DFT results

HSE predicts that GaAlSb2 in Pmm2 has a calculated band-gap energy of 1.28 eV.

sX-LDA predicts that orthorhombic yttrium scandium indium nitride YSc2InN4 in Pmmm (+0.75% biaxial strain in the (010) plane) has a calculated band-gap energy of 1.46 eV.

DD-r2SCANH predicts that tetragonal germanium(IV) sulfide in I-42d (at 4 GPa) has a calculated band-gap energy of 3.39 eV. Experiment gives GeS2 (amorphous) at ambient pressure an optical gap of 3.15 eV.

r²SCAN gives tetragonal cobalt hafnium silicide Co2HfSi2 in I4/mmm (-0.75% biaxial strain in the (100) plane) a calculated band-gap energy of 0.00 eV.

SCAN0 predicts that Mg3CdO4 in Pmmm has a calculated band-gap energy of 4.56 eV.

MS0 gives tetragonal Ti6Ru2CoNiCu2 in I4mm a calculated band-gap energy of 0.00 eV.

HSE predicts that orthorhombic Ta-Nb-V compound TaNb2V2 in Cmcm (remark: doubtful: it relaxed to a cell whose proportions differ from the given one's by over 8%) has a calculated band-gap energy of 0.00 eV.

r2SCAN+rVV10 gives K2Cd2OSe2 in C2/m a calculated band-gap energy of 1.85 eV.

WC gives rhombohedral barium silver phosphide Ba2AgP in R3m a calculated band-gap energy of 0.73 eV.

r²SCAN predicts that orthorhombic Rb2PdCl3Br in Amm2 has a calculated band-gap energy of 1.74 eV.

LDA predicts that tetragonal Co-Ni compound CoNi2 in I4/mmm (-0.5% biaxial strain in the (001) plane) has a calculated band-gap energy of 0.00 eV.

LDA predicts that tetragonal Ti3Pt3Ge2C in I-4m2 has a calculated band-gap energy of 0.77 eV.

HSE06+D3 predicts that monoclinic Ga2Te2BrI in Cm has a calculated band-gap energy of 1.84 eV.

HSE predicts that Ba2LuPO6 in Fm-3m (on the lattice of Ba2LuSbO6) has a calculated band-gap energy of 4.41 eV.

LDA gives CuPN2 in I-42d (-2.4% biaxial strain in the (110) plane, other dimensions held) a calculated band-gap energy of 1.80 eV.

HSE predicts that trigonal TlSbTeO6 in P312 (-2% biaxial strain in the (0001) plane) has a calculated band-gap energy of 3.31 eV.

HSE predicts that tetragonal YAsO2F2 in P-4m2 has a calculated band-gap energy of 1.05 eV.

GGA-PBEsol gives rhombohedral potassium calcium indium bromide KCa2InBr6 in R3 a calculated band-gap energy of 3.36 eV.

DD-RSH-CAM gives cubic magnesium zinc telluride Mg3ZnTe4 in P-43m a calculated band-gap energy of 3.10 eV.

GW (G₀W₀@r2SCAN) gives tetragonal magnesium cadmium zinc oxide Mg2CdZnO4 in P-4m2 (at 4 GPa) a calculated band-gap energy of 3.35 eV.

HISS predicts that orthorhombic titanium niobium silicide Ti3Nb3Si4 in Amm2 has a calculated band-gap energy of 0.00 eV.

HSE predicts that trigonal cadmium strontium oxide Cd2SrO3 in P-3m1 has a calculated band-gap energy of 2.21 eV.

HSEsol predicts that NaCaCdBi in F-43m has a calculated band-gap energy of 0.25 eV.

LDA (VWN) predicts that cubic Cr-Ir compound CrIr3 in Pm-3m (+1.5% biaxial strain in the (110) plane, other dimensions held) has a calculated band-gap energy of 0.00 eV.

HSE predicts that cubic francium palladium hydride Fr2PdH6 in Fm-3m (at 3 GPa) has a calculated band-gap energy of 4.18 eV.

HSE12 gives triclinic Rb2Na2ZrS3Se in P1 a calculated band-gap energy of 4.08 eV.

HSE predicts that rhombohedral Ca2SeTe in R-3m has a calculated band-gap energy of 2.38 eV.

r2SCAN+D3(BJ) predicts that 15R-ZnS in R3m has a calculated band-gap energy of 2.76 eV. As measured, ZnS (sphalerite, F-43m) has a band gap of 3.6 eV (at Γ).

PBEsol+DMFT predicts that tetragonal cesium iron fluoride Cs2FeF5 in P4/mmm has a calculated band-gap energy of 5.57 eV.

HSE predicts that orthorhombic scandium oxide Sc2O in Fddd has a calculated band-gap energy of 0.00 eV.

GLLB-SC predicts that monoclinic BiAs3S6 in P2_1/m has a calculated band-gap energy of 1.62 eV.

HSE03 gives PbGe in Cm a calculated band-gap energy of 0.00 eV.